Computed values

The (100) surface plane of Ga3As2P (I-4m2) (8.0 Å film) was studied in LDA (remark: doubtful: it includes the strain energy of another functional's geometry), where its surface energy σ equals 0.85 J/m2.
The (001) surface plane of NaMnF4 (P21/c) (11.2 Å film) was studied in MACE-MPA-0 (machine-learned potential), where its surface energy σ equals 0.41 J/m2.
The (100) surface of LiMnAs (P4/nmm) (3.8 Å film) was studied in LDA (remark: not the ground state; doubtful: it includes the strain energy of another functional's geometry), where its surface energy σ equals 1.12 J/m2.
The (11-20) surface of TaWN2 (P-6m2) (4.4 Å film) was studied in PBE, where its surface energy σ equals 2.42 J/m2.
The (110) surface plane of RhNiAl2 (P4/mmm) (6.2 Å film) was studied in PBEsol, where its surface energy σ equals 1.87 J/m2.
The (010) surface of Mo2C (Pbcn) (9.0 Å film) was studied in PBEsol, where its surface energy σ equals 3.38 J/m2.
Within PET-OMat-S (machine-learned potential), the (10-10) surface plane of tungsten mononitride (WN) (P63mc) (7.5 Å film) (remark: doubtful: the cells may differ in a second way, such as a distortion that only some of them made, so their differences needn't come from the stated change) is found to have a surface energy σ of 1.19 J/m2.
The (100) surface of YSc2InN4 (I-4m2) (9.3 Å film) was studied in PET-MAD-S 1.6+D3(BJ) (machine-learned potential), where its surface energy σ equals 1.41 J/m2.